triclinic C₆H₁₄O₂S₂ (P-1) by r²SCAN+rVV10 → ⟨V_Bader⟩(C) 9.4 Å3, ⟨V_Bader⟩(H) 6.0 Å3, ⟨V_Bader⟩(O) 17.0 Å3, ⟨V_Bader⟩(S) 18.0 Å3
monoclinic Na₂Pb₃HfS₆ (C2/m) by r²SCAN → ⟨V_Bader⟩(Na) 9.3 Å3, ⟨V_Bader⟩(Pb) 24.7 Å3, ⟨V_Bader⟩(Hf) 12.7 Å3, ⟨V_Bader⟩(S) 30.2 Å3
monoclinic SbI₂Br₃Cl₆ (C2/m) by r²SCAN+rVV10 → ⟨V_Bader⟩(Sb) 12.2 Å3, ⟨V_Bader⟩(I) 33.4 Å3, ⟨V_Bader⟩(Br) 35.0 Å3, ⟨V_Bader⟩(Cl) 32.3 Å3
trigonal NaCaLaCl₆ (P-31c) by r²SCAN+rVV10 → ⟨V_Bader⟩(Na) 9.8 Å3, ⟨V_Bader⟩(Ca) 13.0 Å3, ⟨V_Bader⟩(La) 20.9 Å3, ⟨V_Bader⟩(Cl) 35.2 Å3
orthorhombic TlPbPS₄ (Pnma) by r²SCAN+rVV10 → ⟨V_Bader⟩(Tl) 30.1 Å3, ⟨V_Bader⟩(Pb) 23.6 Å3, ⟨V_Bader⟩(P) 9.8 Å3, ⟨V_Bader⟩(S) 27.8 Å3
hexagonal UIr₃B₂ (P6/mmm) by r²SCAN → ⟨V_Bader⟩(U) 18.1 Å3, ⟨V_Bader⟩(Ir) 16.4 Å3, ⟨V_Bader⟩(B) 7.0 Å3
tetragonal BaMgAgSn₂ (I-4m2) by r²SCAN → ⟨V_Bader⟩(Ba) 28.8 Å3, ⟨V_Bader⟩(Mg) 8.2 Å3, ⟨V_Bader⟩(Ag) 26.7 Å3, ⟨V_Bader⟩(Sn) 38.2 Å3
rhombohedral Bi₃Zn₂Ta₃O₁₄ (R-3m) by r²SCAN → ⟨V_Bader⟩(Bi) 17.2 Å3, ⟨V_Bader⟩(Zn) 10.2 Å3, ⟨V_Bader⟩(Ta) 8.9 Å3, ⟨V_Bader⟩(O) 13.1 Å3
triclinic C₃₂H₂₆CuN₈O₁₀ (P-1) by r²SCAN+rVV10 → ⟨V_Bader⟩(Cu) 9.7 Å3, ⟨V_Bader⟩(C) 9.7 Å3, ⟨V_Bader⟩(O) 16.0 Å3, ⟨V_Bader⟩(N) 13.7 Å3, ⟨V_Bader⟩(H) 5.3 Å3
Ca3Ni2 (Cmmm) by r²SCAN → ⟨V_Bader⟩(Ca) 19.2 Å3, ⟨V_Bader⟩(Ni) 29.3 Å3
orthorhombic CsIn₂Cl₃ (Pmc2₁) by r²SCAN+rVV10 → ⟨V_Bader⟩(Cs) 37.4 Å3, ⟨V_Bader⟩(In) 28.0 Å3, ⟨V_Bader⟩(Cl) 33.6 Å3
tetragonal Cs₂BrF (P4/nmm) by r²SCAN+rVV10 → ⟨V_Bader⟩(Cs) 38.5 Å3, ⟨V_Bader⟩(Br) 50.6 Å3, ⟨V_Bader⟩(F) 17.0 Å3
tetragonal LaIr₂Zn₉ (I4₁/amd) by r²SCAN → ⟨V_Bader⟩(La) 22.4 Å3, ⟨V_Bader⟩(Ir) 21.5 Å3, ⟨V_Bader⟩(Zn) 13.9 Å3
triclinic MnV₄O₁₂ (P1) by r²SCAN+U → ⟨V_Bader⟩(Mn) 6.6 Å3, ⟨V_Bader⟩(V) 6.5 Å3, ⟨V_Bader⟩(O) 12.6 Å3
tetragonal CoNi₁₂Ga₃ (P4/mmm) by r²SCAN → ⟨V_Bader⟩(Co) 10.3 Å3, ⟨V_Bader⟩(Ni) 11.0 Å3, ⟨V_Bader⟩(Ga) 10.9 Å3
Ti3V2Zn (P4/mmm) by r²SCAN → ⟨V_Bader⟩(Ti) 12.8 Å3, ⟨V_Bader⟩(V) 18.8 Å3, ⟨V_Bader⟩(Zn) 19.3 Å3
orthorhombic La₃RuSb (Pnma) by r²SCAN+rVV10 → ⟨V_Bader⟩(La) 25.5 Å3, ⟨V_Bader⟩(Ru) 31.2 Å3, ⟨V_Bader⟩(Sb) 42.0 Å3
cubic Sc₃Ni₆In₂ (Im-3m) by r²SCAN → ⟨V_Bader⟩(Sc) 13.3 Å3, ⟨V_Bader⟩(Ni) 14.1 Å3, ⟨V_Bader⟩(In) 23.4 Å3
Sc6FeCo (I4/mmm) by r²SCAN → ⟨V_Bader⟩(Sc) 18.4 Å3, ⟨V_Bader⟩(Fe) 27.2 Å3, ⟨V_Bader⟩(Co) 26.7 Å3
Ba4PbS5 (I4) by r²SCAN+rVV10 → ⟨V_Bader⟩(Ba) 27.4 Å3, ⟨V_Bader⟩(Pb) 27.9 Å3, ⟨V_Bader⟩(S) 35.6 Å3
cubic V₁₅Pt (Pm-3m) by r²SCAN → ⟨V_Bader⟩(V) 12.7 Å3, ⟨V_Bader⟩(Pt) 22.5 Å3
tetragonal Nb₅Cu (P4/mmm) by r²SCAN → ⟨V_Bader⟩(Nb) 17.3 Å3, ⟨V_Bader⟩(Cu) 15.5 Å3
Ti3Fe2Sn3 (P-62m) by r²SCAN → ⟨V_Bader⟩(Ti) 11.3 Å3, ⟨V_Bader⟩(Fe) 16.6 Å3, ⟨V_Bader⟩(Sn) 23.5 Å3
K3GaBi2 (Ibam) by r²SCAN+rVV10 → ⟨V_Bader⟩(K) 27.1 Å3, ⟨V_Bader⟩(Ga) 22.1 Å3, ⟨V_Bader⟩(Bi) 65.3 Å3
Hf13S24 (P-1) by r²SCAN → ⟨V_Bader⟩(Hf) 12.4 Å3, ⟨V_Bader⟩(S) 27.6 Å3
rhombohedral Tl₂NpW₃O₁₂ (R-3m) by r²SCAN+U → ⟨V_Bader⟩(Tl) 34.9 Å3, ⟨V_Bader⟩(Np) 16.6 Å3, ⟨V_Bader⟩(W) 8.5 Å3, ⟨V_Bader⟩(O) 15.0 Å3
tetragonal ZrRhIrIn (I-4m2) by r²SCAN → ⟨V_Bader⟩(Zr) 12.4 Å3, ⟨V_Bader⟩(Rh) 18.5 Å3, ⟨V_Bader⟩(Ir) 21.8 Å3, ⟨V_Bader⟩(In) 15.2 Å3
orthorhombic TiVC (Pnma) by r²SCAN → ⟨V_Bader⟩(Ti) 10.8 Å3, ⟨V_Bader⟩(V) 13.1 Å3, ⟨V_Bader⟩(C) 11.9 Å3
rhombohedral Ba₂CuAl (R3m) by r²SCAN+rVV10 → ⟨V_Bader⟩(Ba) 49.0 Å3, ⟨V_Bader⟩(Cu) 28.4 Å3, ⟨V_Bader⟩(Al) 27.4 Å3
LiTaO3 (P4mm) by r²SCAN → ⟨V_Bader⟩(Li) 3.8 Å3, ⟨V_Bader⟩(Ta) 9.2 Å3, ⟨V_Bader⟩(O) 16.1 Å3
Li4SnGeO6 (C2) by r²SCAN → ⟨V_Bader⟩(Li) 3.0 Å3, ⟨V_Bader⟩(Sn) 9.6 Å3, ⟨V_Bader⟩(Ge) 6.1 Å3, ⟨V_Bader⟩(O) 13.8 Å3
hexagonal Nb₃AsSe₃ (P6₃/m) by r²SCAN → ⟨V_Bader⟩(Nb) 14.3 Å3, ⟨V_Bader⟩(As) 21.3 Å3, ⟨V_Bader⟩(Se) 27.1 Å3